Computed values

a ferroelectric o-phase (Pca21) Hf₀.₅Zr₀.₅O₂ (001) layer between two grounded Al (111) contacts (8 cation planes thick, ordered alloy, fcc Al strained to fit the film, abrupt single-domain model, polarization counted from cubic fluorite) was studied in TASK on r2SCAN+rVV10 geometries (remark: the same calculation in HSE06 missed its lab check; the electrode is strained by up to 6.9%), where its electron SBH at the interface on the tail side of the polarization vector equals 1.75 eV, its conduction-band offset from the electrode Fermi level (P toward the interface) equals 1.83 eV, its depth of the valence-band maximum below the electrode Fermi level (P away from the interface) equals 3.57 eV and its hole injection barrier at the electrode to which the polarization points equals 3.49 eV. a ferroelectric o-phase (Pca21) Hf₀.₅Zr₀.₅O₂ (111) layer between two grounded Ru (0001) contacts (6 cation planes thick, ordered alloy, hcp Ru strained to fit the film, abrupt single-domain model, polarization counted from cubic fluorite, with 1/2 H added for each outermost cation at its top interface, polarized away from the top interface) was studied in LDA on r2SCAN+rVV10 geometries (remark: the same calculation in HSE06 missed its lab check), where its electron SBH at the interface on the tail side of the polarization vector equals 1.54 eV, its conduction-band offset from the electrode Fermi level (P toward the interface) equals 1.68 eV, its depth of the valence-band maximum below the electrode Fermi level (P away from the interface) equals 2.42 eV and its hole injection barrier at the electrode to which the polarization points equals 2.27 eV. a ferroelectric o-phase (Pca21) Hf₀.₅Zr₀.₅O₂ (001) layer between two grounded Mo (110) contacts (8 cation planes thick, ordered alloy, at +2% biaxial strain, bcc Mo strained to fit the film, abrupt single-domain model, polarization counted from cubic fluorite) was studied in PBEsol with a finer k-mesh on r2SCAN+rVV10 geometries (remark: the same calculation in HSE06 missed its lab check), where its electron SBH at the interface on the tail side of the polarization vector equals 1.31 eV, its conduction-band offset from the electrode Fermi level (P toward the interface) equals 1.22 eV, its depth of the valence-band maximum below the electrode Fermi level (P away from the interface) equals 2.71 eV and its hole injection barrier at the electrode to which the polarization points equals 2.79 eV. Within TASK on r2SCAN+rVV10 geometries, tetragonal-phase (P4mm) BaTiO₃(001) with RuO₂-terminated SrRuO₃(001) top and bottom contacts shorted together (17 cation planes thick, ending in BaO, at -3% biaxial strain, cubic perovskite SrRuO3 strained to fit the film, abrupt single-domain model) (remark: the same calculation in HSE06 missed its lab check; sensitive to the k-mesh; sensitive to spin; carriers spilled into the film in r2SCAN+rVV10, so barriers and fields reflect a pinned band edge, not the interface) is found to have an electron SBH at the interface on the tail side of the polarization vector of 1.54 eV, a conduction-band offset from the electrode Fermi level (P toward the interface) of -0.04 eV, a depth of the valence-band maximum below the electrode Fermi level (P away from the interface) of 1.15 eV and a hole injection barrier at the electrode to which the polarization points of 2.73 eV. a wurtzite Al₀.₆₇Sc₀.₃₃N(0001) capacitor with short-circuited Mo(110) electrodes (10 cation planes thick, ordered alloy with zigzag chains of the rarer cation, bcc Mo strained to fit the film, abrupt single-domain model) was studied in HSE06 band edges on the r2SCAN+rVV10 line-up (remark: this method missed its lab check), where its electron SBH at the interface on the tail side of the polarization vector equals 1.36 eV, its conduction-band offset from the electrode Fermi level (P toward the interface) equals 1.77 eV, its depth of the valence-band maximum below the electrode Fermi level (P away from the interface) equals 2.88 eV and its hole injection barrier at the electrode to which the polarization points equals 2.47 eV. a wurtzite Al₀.₆₇Sc₀.₃₃N(0001) capacitor with short-circuited Pt(111) electrodes (8 cation planes thick, ordered alloy with zigzag chains of the rarer cation, fcc Pt strained to fit the film, abrupt single-domain model) was studied in PBEsol on r2SCAN+rVV10 geometries (remark: the same calculation in HSE06 missed its lab check), where its electron SBH at the interface on the tail side of the polarization vector equals 1.55 eV, its conduction-band offset from the electrode Fermi level (P toward the interface) equals 1.88 eV, its depth of the valence-band maximum below the electrode Fermi level (P away from the interface) equals 1.31 eV and its hole injection barrier at the electrode to which the polarization points equals 0.97 eV. Within PBEsol with a finer k-mesh on r2SCAN+rVV10 geometries, the Pt(001)/P4mm-PbTiO₃(001)/Pt(001) junction in short circuit (9 cation planes thick, ending in TiO2, fcc Pt strained to fit the film, abrupt single-domain model) (remark: the same calculation in HSE06 missed its lab check; the film is so thin that its interfaces distort its middle; a band edge is near the Fermi level in r2SCAN+rVV10, so carriers may spill into the film) is found to have an electron SBH at the interface on the tail side of the polarization vector of 0.60 eV, a conduction-band offset from the electrode Fermi level (P toward the interface) of -0.01 eV, a depth of the valence-band maximum below the electrode Fermi level (P away from the interface) of 1.05 eV and a hole injection barrier at the electrode to which the polarization points of 1.67 eV. a shorted capacitor of wurtzite Al0.67Sc0.33N (0001) between Al(111) electrodes (8 cation planes thick, ordered alloy with zigzag chains of the rarer cation, fcc Al strained to fit the film, abrupt single-domain model, with 2/3 N added for each outermost cation at its top interface, polarized away from the top interface) was studied in TASK on r2SCAN+rVV10 geometries (remark: the same calculation in HSE06 missed its lab check; an electrode reconstructed), where its electron SBH at the interface on the tail side of the polarization vector equals 1.32 eV, its conduction-band offset from the electrode Fermi level (P toward the interface) equals 1.44 eV, its depth of the valence-band maximum below the electrode Fermi level (P away from the interface) equals 2.61 eV and its hole injection barrier at the electrode to which the polarization points equals 2.49 eV. a wurtzite-type Al₀.₆₇Sc₀.₃₃N(0001) capacitor with V-terminated VN(111) electrodes at zero bias (8 cation planes thick, ordered alloy with zigzag chains of the rarer cation, rock-salt VN strained to fit the film, abrupt single-domain model) was studied in PBEsol on r2SCAN+rVV10 geometries (remark: the same calculation in HSE06 missed its lab check; an electrode reconstructed), where its electron SBH at the interface on the tail side of the polarization vector equals 0.58 eV, its conduction-band offset from the electrode Fermi level (P toward the interface) equals 1.28 eV, its depth of the valence-band maximum below the electrode Fermi level (P away from the interface) equals 2.25 eV and its hole injection barrier at the electrode to which the polarization points equals 1.56 eV. Within LDA on r2SCAN+rVV10 geometries, a shorted capacitor of tetragonal (P4mm) PbTiO3 (001) between SrO-ended SrRuO3(001) electrodes (17 cation planes thick, ending in TiO2, cubic perovskite SrRuO3 strained to fit the film, abrupt single-domain model, with Al in place of all the outermost cations at its top interface, polarized toward the top interface, reached by spontaneous reversal from the opposite polarity) (remark: the same calculation in HSE06 missed its lab check; sensitive to spin; carriers spilled into the film in r2SCAN+rVV10, so barriers and fields reflect a pinned band edge, not the interface) is found to have an electron SBH at the interface on the tail side of the polarization vector of 1.58 eV, a conduction-band offset from the electrode Fermi level (P toward the interface) of 0.69 eV, a depth of the valence-band maximum below the electrode Fermi level (P away from the interface) of 0.02 eV and a hole injection barrier at the electrode to which the polarization points of 0.91 eV. the short-circuited TiN(111)/Pca2_1-Hf₀.₅Zr₀.₅O₂(001)/TiN(111) heterostructure with each electrode terminated by its Ti plane (10 cation planes thick, ordered alloy, rock-salt TiN strained to fit the film, abrupt single-domain model, polarization counted from cubic fluorite) was studied in PBEsol on r2SCAN+rVV10 geometries (remark: the same calculation in HSE06 missed its lab check; the film became distorted at an interface), where its electron SBH at the interface on the tail side of the polarization vector equals 0.71 eV, its conduction-band offset from the electrode Fermi level (P toward the interface) equals 0.41 eV, its depth of the valence-band maximum below the electrode Fermi level (P away from the interface) equals 3.31 eV and its hole injection barrier at the electrode to which the polarization points equals 3.61 eV. a shorted capacitor of wurtzite AlN (0001) between Ti-ended TiN(111) electrodes (6 cation planes thick, rock-salt TiN strained to fit the film, abrupt single-domain model) was studied in HSE06 band edges on the r2SCAN+rVV10 line-up (remark: this method missed its lab check; the film is so thin that its interfaces distort its middle; sensitive to spin), where its electron SBH at the interface on the tail side of the polarization vector equals 2.23 eV, its conduction-band offset from the electrode Fermi level (P toward the interface) equals 2.54 eV, its depth of the valence-band maximum below the electrode Fermi level (P away from the interface) equals 3.45 eV and its hole injection barrier at the electrode to which the polarization points equals 3.14 eV. a Pca2_1 Hf₀.₅Zr₀.₅O₂(111) ferroelectric capacitor with Ir(111) electrodes under short-circuit boundary conditions (6 cation planes thick, ordered alloy, fcc Ir strained to fit the film, abrupt single-domain model, polarization counted from cubic fluorite) was studied in PBEsol on r2SCAN+rVV10 geometries (remark: the same calculation in HSE06 missed its lab check), where its electron SBH at the interface on the tail side of the polarization vector equals 1.84 eV, its conduction-band offset from the electrode Fermi level (P toward the interface) equals 1.97 eV, its depth of the valence-band maximum below the electrode Fermi level (P away from the interface) equals 2.16 eV and its hole injection barrier at the electrode to which the polarization points equals 2.04 eV. a wurtzite AlN(0001) capacitor with short-circuited Pt(111) electrodes (12 cation planes thick, fcc Pt strained to fit the film, abrupt single-domain model) was studied in PBEsol on r2SCAN+rVV10 geometries (remark: the same calculation in HSE06 missed its lab check; an electrode reconstructed), where its electron SBH at the interface on the tail side of the polarization vector equals 2.97 eV, its conduction-band offset from the electrode Fermi level (P toward the interface) equals 2.91 eV, its depth of the valence-band maximum below the electrode Fermi level (P away from the interface) equals 1.25 eV and its hole injection barrier at the electrode to which the polarization points equals 1.31 eV. a shorted capacitor of tetragonal (P4mm) KNbO3 (001) between Pd(001) electrodes (16 cation planes thick, ending in NbO2 below and KO above, fcc Pd strained to fit the film, abrupt single-domain model, polarized toward the top interface) was studied in HSE06 band edges on the r2SCAN+rVV10 line-up (remark: this method missed its lab check; carriers spilled into the film in r2SCAN+rVV10, so barriers and fields reflect a pinned band edge, not the interface), where its electron SBH at the interface on the tail side of the polarization vector equals 0.21 eV, its conduction-band offset from the electrode Fermi level (P toward the interface) equals 0.74 eV, its depth of the valence-band maximum below the electrode Fermi level (P away from the interface) equals 2.70 eV and its hole injection barrier at the electrode to which the polarization points equals 2.17 eV. a shorted capacitor of polar (Pca21) Hf0.5Zr0.5O2 (001) between W(110) electrodes (8 cation planes thick, ordered alloy, bcc W strained to fit the film, abrupt single-domain model, polarization counted from cubic fluorite, with La in place of all the outermost cations and 1/2 O removed for each outermost cation at its top interface, polarized away from the top interface) was studied in HSE06 band edges on the r2SCAN+rVV10 line-up (remark: this method missed its lab check), where its electron SBH at the interface on the tail side of the polarization vector equals 2.70 eV, its conduction-band offset from the electrode Fermi level (P toward the interface) equals 2.35 eV, its depth of the valence-band maximum below the electrode Fermi level (P away from the interface) equals 3.07 eV and its hole injection barrier at the electrode to which the polarization points equals 3.41 eV. a shorted capacitor of tetragonal (P4mm) BaTiO3 (001) between Pt(001) electrodes (17 cation planes thick, ending in TiO2, fcc Pt strained to fit the film, abrupt single-domain model) was studied in LDA on r2SCAN+rVV10 geometries (remark: the same calculation in HSE06 missed its lab check; carriers spilled into the film in r2SCAN+rVV10, so barriers and fields reflect a pinned band edge, not the interface), where its electron SBH at the interface on the tail side of the polarization vector equals 0.21 eV, its conduction-band offset from the electrode Fermi level (P toward the interface) equals -0.29 eV, its depth of the valence-band maximum below the electrode Fermi level (P away from the interface) equals 1.55 eV and its hole injection barrier at the electrode to which the polarization points equals 2.05 eV. the Pt(001)/P4mm-PbZr₀.₅Ti₀.₅O₃(001)/Pt(001) junction in short circuit (17 cation planes thick, ending in (Zr,Ti)O2, ordered alloy, fcc Pt strained to fit the film, abrupt single-domain model) was studied in PBEsol with a finer k-mesh on r2SCAN+rVV10 geometries (remark: the same calculation in HSE06 missed its lab check), where its electron SBH at the interface on the tail side of the polarization vector equals 1.27 eV, its conduction-band offset from the electrode Fermi level (P toward the interface) equals 0.84 eV, its depth of the valence-band maximum below the electrode Fermi level (P away from the interface) equals 1.12 eV and its hole injection barrier at the electrode to which the polarization points equals 1.55 eV. a Pca2_1 HfO₂(111) ferroelectric capacitor with N-terminated VN(111) electrodes under short-circuit boundary conditions (6 cation planes thick, rock-salt VN strained to fit the film, abrupt single-domain model, polarization counted from cubic fluorite) was studied in spin-polarized r2SCAN+rVV10 on geometries relaxed without spin (remark: the same calculation in HSE06 missed its lab check; the electrode is strained by up to 7.3%; an electrode reconstructed; sensitive to the k-mesh; sensitive to spin), where its electron SBH at the interface on the tail side of the polarization vector equals 1.72 eV, its conduction-band offset from the electrode Fermi level (P toward the interface) equals 1.85 eV, its depth of the valence-band maximum below the electrode Fermi level (P away from the interface) equals 3.24 eV and its hole injection barrier at the electrode to which the polarization points equals 3.11 eV. tetragonal-phase (P4mm) PbZr₀.₅Ti₀.₅O₃(001) with SrO-terminated SrMoO₃(001) top and bottom contacts shorted together (17 cation planes thick, ending in (Zr,Ti)O2, ordered alloy, cubic perovskite SrMoO3 strained to fit the film, abrupt single-domain model) was studied in PBEsol with a finer k-mesh on r2SCAN+rVV10 geometries (remark: the same calculation in HSE06 missed its lab check; carriers spilled into the film in r2SCAN+rVV10, so barriers and fields reflect a pinned band edge, not the interface), where its electron SBH at the interface on the tail side of the polarization vector equals 1.05 eV, its conduction-band offset from the electrode Fermi level (P toward the interface) equals -0.40 eV, its depth of the valence-band maximum below the electrode Fermi level (P away from the interface) equals 1.37 eV and its hole injection barrier at the electrode to which the polarization points equals 2.82 eV. Within TASK on r2SCAN+rVV10 geometries, the Al(001)/P4mm-KNbO₃(001)/Al(001) junction in short circuit (16 cation planes thick, ending in NbO2 below and KO above, fcc Al strained to fit the film, abrupt single-domain model, polarized toward the top interface) (remark: the same calculation in HSE06 missed its lab check; an electrode reconstructed; sensitive to the k-mesh; carriers spilled into the film in r2SCAN+rVV10, so barriers and fields reflect a pinned band edge, not the interface) is found to have an electron SBH at the interface on the tail side of the polarization vector of -0.39 eV, a conduction-band offset from the electrode Fermi level (P toward the interface) of -0.32 eV, a depth of the valence-band maximum below the electrode Fermi level (P away from the interface) of 2.83 eV and a hole injection barrier at the electrode to which the polarization points of 2.76 eV. Within HSE06 band edges on the r2SCAN+rVV10 line-up, a wurtzite-type ZnO(0001) capacitor with Nb-terminated NbN(111) electrodes at zero bias (8 cation planes thick, rock-salt NbN strained to fit the film, single domain) (remark: this method missed its lab check; an interface reacted; carriers spilled into the film in r2SCAN+rVV10, so barriers and fields reflect a pinned band edge, not the interface) is found to have an electron SBH at the interface on the tail side of the polarization vector of -0.57 eV, a conduction-band offset from the electrode Fermi level (P toward the interface) of 0.44 eV, a depth of the valence-band maximum below the electrode Fermi level (P away from the interface) of 3.12 eV and a hole injection barrier at the electrode to which the polarization points of 2.11 eV.